First-principles data

Crystal; Space group; Case; expt.; Functional; Remark; Result
NbWSi4; -; slab model of the (010) surface, film thickness ca. 12 Å, Miller indices {001} referred to the underlying tetragonal lattice; -; r2SCAN meta-GGA; -; vacuum work function 4.37 eV
ordered Cs0.25Rb0.25Na0.5HO; #8; -; -; SevenNet-0 (machine-learned potential); -; maximum phonon frequency at Γ (simulation cell) 3758 cm-1
Pt2Ni; -; slab model of the (0001) surface, around 13 Å thick, {111} surface in the parent cubic setting, substitutional Pd on the outermost Pt sites; -; DFT-LDA; doubtful; magnetization M 0.48 Bohr magnetons per atom
ordered PbMo0.5W0.5O4; #82; -; PbMo0.5W0.5O4 (alloy, tungstenian wulfenite (chillagite), I41/a): density 7.5 g/cm³ (single crystal, natural mineral, specific gravity, W:Mo about 1:1); GGA-PBEsol; -; "ρ_calc 7.710 g/cm³; mean distance to the closest neighbouring atom 1.923 Å; cell parameter a 5.447 Å; c lattice constant 11.94 Å; W–neighbour distance averaged over the 4 closest atoms 1.800 Å; Mo–neighbour distance averaged over the 4 closest atoms 1.781 Å"
Ti4PdPt3Sn3Si; #160; -; -; rVV10; -; CBM effective mass 1.46 m0
(100)-oriented Ga2AlP3 surface; #44; slab thickness = 7.7 Å; -; HSE06@PBE; -; VBM depth below vacuum 5.97 eV
In2GaAs3; #156; point defect Te_As (site 3 of 6), 16.7% Te-doped; -; GGA-PBE; -; "cell parameter a 4.335 Å; c lattice constant 21.72 Å; average distance from the dopant site to its 4 nearest neighbors 2.938 Å; change in average atomic volume 6.682 %"
(0001)-oriented rh-indium oxide surface; -; slab thickness = 4.9 Å; bulk In2O3 (corundum (α), R-3c): optical gap 3.7 eV; GGA-PBE; -; calculated energy band gap 1.14 eV
(11-20)-oriented ordered InP0.5Sb0.5 surface; #156; slab thickness = 4.4 Å; -; PET-MAD-S 1.6 (machine-learned potential); -; E_surf 0.39 J m⁻²
ordered Zn0.5Cd0.5Se; #160; point defect V_Zn^×, 28-atom simulation cell, with respect to the elemental phases; -; PET-OMat-S (machine-learned potential); -; ΔEf 3.20 eV
AlB3N4; #215; -; -; GW (G₀W₀@PBE); -; calculated energy band gap 5.11 eV
(001)-oriented indium niobate surface; #13; slab thickness = 10.4 Å; -; GGA-PBE; -; electron affinity 4.20 eV
(010)-oriented ordered CdS0.75Se0.25 surface; #8; slab thickness = 6.4 Å; -; GGA-PBE; -; electron affinity 4.10 eV
Sb2SSeTe; -; point defect V_Se^× in a sheet, 35-site supercell; -; HSE06 hybrid DFT; doubtful; VBM depth below vacuum 5.31 eV
(10-11)-oriented LaCu2 surface; #191; slab thickness = 13.2 Å; -; AM05; -; vacuum work function 2.76 eV
ordered Hf0.5Ti0.5C; #123; point defect Mn_Ti, 25% Mn-doped; -; GGA-PBEsol; doubtful: the average over energy may be far from the value at the Fermi level itself, and can even change the other way; DOS within ~0.4 eV of EF 0.189 states/eV per atom
(001)-oriented ordered Ta0.6Nb0.4 surface; #12; slab thickness = 15.4 Å; -; DFT-LDA; -; "mean distance to the closest neighbouring atom 2.732 Å; film thickness (nucleus to nucleus) 13.97 Å; minimum atomic pair distance r_min 2.626 Å"
(0001)-oriented MnZn3 surface; #194; slab thickness = 6.5 Å; -; GGA-PBE; -; vacuum work function 4.37 eV
Pb2SnS3; #11; -; -; r2SCAN meta-GGA; -; "calculated max. energy gap near EF 0.473 eV; calculated highest occupied to lowest unoccupied eigenvalue gap 0.473 eV"
γ-SnF2; P41212; -; -; HSE06 hybrid DFT; -; calculated lowest direct bandgap 4.793 eV
Se2S; C2; -; -; PBE+D3(BJ); -; cell volume per atom 23.5 Å^3/atom
HfNb2; #164; -; -; r2SCAN+rVV10; doubtful: it includes the strain energy of another functional's geometry; ΔHf 0.09 eV per atom
LaFe4Sb12; #204; point defect Co_Fe, 12.5% Co-doped; -; GGA-PBEsol; -; "cell parameter a 9.048 Å; average distance from the dopant site to its 6 nearest neighbors 2.526 Å; change in average atomic volume -0.179 %"
(11-20)-oriented Hf2CH surface; #166; slab thickness = 9.8 Å; -; GGA-PBE; doubtful: it includes the strain energy of another functional's geometry; E_surf 2.73 J m⁻²
(100)-oriented RuCoNi surface; #11; slab thickness = 8.7 Å; -; RPBE; -; vacuum work function 4.25 eV
ordered In0.25Ga0.25Al0.5N; #6; point defect Ge_Al (site 2 of 2), 25% Ge-doped; -; r2SCAN+D3(BJ); -; "calculated max. energy gap near EF 1.739 eV; calculated highest occupied to lowest unoccupied eigenvalue gap 0.000 eV"
PtPdS4; #10; free-standing 2D crystal, 1-layer slab; -; DFT-LDA; -; VBM depth below vacuum 6.52 eV
(111)-oriented cesium tin(IV) iodide double perovskite surface; -; slab thickness = 20.9 Å; -; PBE+D3; -; calculated lowest direct bandgap 0.401 eV
(010)-oriented TiTaGe2 surface; #38; slab thickness = 7.5 Å; -; GGA-PBEsol; -; "mean distance to the closest neighbouring atom 2.622 Å; film thickness (nucleus to nucleus) 5.864 Å; minimum atomic pair distance r_min 2.592 Å"
IrSnO4; Cmmm; (100) surface, 6.6 Å film; -; GGA-PBE; -; "mean distance to the closest neighbouring atom 1.979 Å; film thickness (nucleus to nucleus) 6.036 Å; minimum atomic pair distance r_min 1.930 Å"
ordered Sn0.5Ge0.5Te1.5Se0.5; -; free-standing 2D crystal; -; GGA-PBE; -; ΔHf -0.01 eV per atom
Ag5W3; #229; -; -; DFT-LDA; -; DOS within ~0.4 eV of EF 1.086 states/eV per atom